cubic K₂NaAgF₆ (Fm3̄m, cubic) | SevenNet-0 (machine-learned potential) (remark: doubtful: the cell is unstable against strain in DFT) | Hill-averaged shear modulus GH 15.75 GPa | aggregate Young's modulus Y (VRH) 41.16 GPa | stiffness matrix element C11 65.23 GPa | stiffness matrix element C12 20.51 GPa | stiffness matrix element C44 12.42 GPa | Hill-averaged Poisson ratio 0.306